Calculated properties

- amorphous In-Ga-Zn oxide (In:Ga:Zn = 3:1:1), 98 O atoms, defect-free, quenched sample 6: r2SCAN (remark: not checked against measurements; a learned potential made the glass) width (standard deviation) of the distribution of initial-state 1s shifts over oxygen atoms 0.29 eV, initial-state min(EB) − ⟨EB⟩ for O 1s -0.77 eV, maximum initial-state O 1s CLS (site BE minus the atoms' mean BE) 0.77 eV